DFT results

At the r2SCAN+rVV10//rev-vdW-DF2 level, the reaction Ru(MeCp)2* → Ru(MeCp)* + (MeCp)* on Ru(0001) precovered with 7.5 O per nm² (slab cell with a surface area of 1.59 nm²) (remark: the same calculation in rev-vdW-DF2 missed its lab check on clean surfaces' barriers; the clean surface was searched harder than the layer; DFT didn't follow the whole path; the clean surface's value is doubtful) shows an ETS(covered) − ETS(clean), both relative to the gas phase of 0.67 eV. According to DFT-r2SCAN, an added Ag atom in Ni3Si [Pm-3m, no. 221] (occupying a Ni site after displacing its Ni atom) has a Bader charge on Ag of -0.12 e, a magnetic moment on the Ag atom of 0 μ_B, a relaxation volume of 25.6 Å3, a shortest silver-nickel distance of 2.54 Å and a shortest silver-silicon distance of 2.62 Å. According to LAK on r2SCAN geometries, an O atom (bonded to 2 In and 1 Ga; 2.92 Å from the defect) at an O vacancy (charge 0; the missing O was bonded to 2 In and 2 Ga; nearest metals Ga at 1.0 Å, Ga at 2.2 Å, In at 2.2 Å, In at 2.8 Å and Ga at 3.2 Å) in In-Ga-O in the amorphous phase (In:Ga at. ratio 1:5) (remark: such values missed their lab check; a learned potential made the glass) has a ¹⁷O quadrupole coupling constant (C_Q) of 3.66 MHz. At the ωB97X-D3(BJ) level, the product adduct in the gas-phase ligand-exchange reaction of Nb(CH3)3F2 with Al(CH3)3 to give Nb(CH3)4F and Al(CH3)2F (S = 0) shows a separation of the aluminum and fluorine atoms between which the reaction forms a bond of 1.81 Å and a Mayer bond order of the new Al–F bond made by the reaction of 0.60. According to DFT-HSE06, Ar at an interstitial site in GaP (atoms exchanged with reservoirs of the pure elements) (remark: a lower state may be missing; not checked against measurements) has a formation energy for EF in the middle of the band gap of 5.99 eV, a preferred defect charge q with the electron chemical potential at mid-gap of 0.00 e, a formation energy at the VBM for charge state +2 of 4.64 eV and a formation energy at the VBM for charge state 0 of 5.99 eV. According to rev-vdW-DF2, SiH3CH3 on Ni/Si-terminated NiSi(111) with 1.9 dmap nm⁻² preadsorbed (1.54 nm² cell, dmap: 1-dimethylamino-2-propoxide) (remark: this method missed its lab check on clean surfaces; an adsorbed state may be short-lived; the layer has a lower arrangement that the search missed; the clean surface's cell may differ in width) has a change in adsorption energy relative to the clean surface (positive = weaker binding) of 0.08 eV. At the PBEsol on HSE06 geometries level, C at the O position adjacent to Si at the Hf position in m-HfO2 (charge -1, spin 1/2, on the O site with 4 Hf at a mean 2.20 Å, about C1 symmetry, nucleus: Si with 3 O at 1.66 to 1.74 Å and 1 C at 1.85 Å, part of the defect, 1.85 Å from the atom with the most spin) (remark: this charge is never the stable one; the isotropic part lacks core polarization) shows a ²⁹Si Fermi contact term of 42.8 MHz and a ²⁹Si anisotropic HFCC A_aniso (A∥ = A_iso + 2A_aniso) of -1.41 MHz. At the rev-vdW-DF2//r2SCAN+rVV10 level, the reaction O-W(NtBu)2(NMe2)* + H → O-W(NtBu)2(NMeCH2)* + H2 (hydrogen abstraction by a radical; following O-H* + W(NtBu)2(NMe2)2 → O-W(NtBu)2(NMe2)* + HNMe2; the grafted W is bonded to one O of the surface) on OH-terminated α-cristobalite SiO2(101) with 4.9 OH nm⁻² as single silanols (A_cell = 1.63 nm²) (remark: not checked against measurements) shows a forward barrier from the adsorbed state of -0.03 eV, a saddle-point energy relative to the reactant asymptote of -0.11 eV, a transition-state energy relative to the adsorbed products of 0.70 eV and a largest energy rise from any state to any later state along the reaction coordinate, including product desorption of 0.05 eV.